Computed values

missing O atom near the interface of amorphous HfO2 with amorphous InGaZn4O7, 2.7 Å into the amorphous InGaZn4O7 from interface 1 by r2SCAN meta-GGA (remark: one site in one model; one charge is only metastable; the glass itself may hold the carrier; includes a wider rearrangement of the stack; a lower structure may be missing; the same calculation in HSE06 missed its lab check) => transition level above valence band of amorphous InGaZn4O7 (+2/0) 1.92 eV
Sn substituting for Zn, with H added, near the a-Al2O3/a-InGaZn4O7 interface, 0.3 Å into the amorphous InGaZn4O7 from interface 1 by r2SCAN meta-GGA (remark: one site in one model; one charge is only metastable; the glass itself may hold the carrier; its depth differs with its charge; the same calculation in HSE06 missed its lab check) => transition level above valence band of amorphous InGaZn4O7 (+3/+2) 1.61 eV